First-principles data

Compound; Space group; Theory; Enthalpy of mixing ΔH_mix from the P6̄ end members Sn₃Ge₃N₈ and Si₃Ge₃N₈ [meV per atom]
SnSi2Ge3N8; Pm; DFT-PBEsol; 56.53